At the TPSS level, Re2SSeTe2 (P3m1) shows a calculated band gap of 0.00 eV.
At the PET-OMat-S (machine-learned potential) level, MnPt5Ni6 (P4/mmm) (remark: without LO-TO splitting) shows a highest zone-center phonon frequency of 254 cm⁻¹.
At the DFT-PBE level, TiSiO4 (Cmmm) shows a bulk modulus of 236 GPa.
According to PET-OMAD-S (machine-learned potential), Sn4Si3C (Pm) (remark: without LO-TO splitting) has a highest zone-center phonon frequency of 770 cm⁻¹.